First-principles data

VSnSSe3 in Cm, on the lattice of ZrSnSSe3 by rVV10 -> net magnetization 0.17 μB/atom
L12 Pd$_{3}$Cr by LDA -> net magnetization 0.00 μB/atom
lithium lutetium ruthenium oxide LiLu$_{2}$RuO$_{6}$ in P2$_{1}$/c, using the LiLa$_{2}$RuO$_{6}$ cell parameters by r²SCAN -> net magnetization 0.30 μB/atom
Ga$_{3}$Rh$_{3}$WV$_{2}$Ti$_{3}$ in Imm2 by r²SCAN+D3(BJ) -> net magnetization 0.64 μB/atom
MnVCo6Si4 in C2/m by PBEsol+SOC -> net magnetization 0.76 μB/atom
H$_{4}$FeO$_{2}$Br$_{2}$ in C2/m by r²SCAN -> net magnetization 0.44 μB/atom
Fe$_{3}$GaAl$_{2}$ intermetallic in P4/mmm by PBEsol+SOC (remark: doubtful) -> net magnetization 0.09 μB/atom
NiInCu2 in I-4m2, on the lattice of NiAgCu2 by PBEsol -> net magnetization 0.00 μB/atom